rVV10 run on RuNa2Br6 (R-3) finished: density of states within about 0.2 eV of the Fermi energy = 0.592 states/eV per atom, degree of spin polarisation around EF = -99.70 %, maximum atom-resolved spin moment = 1.358 μ_B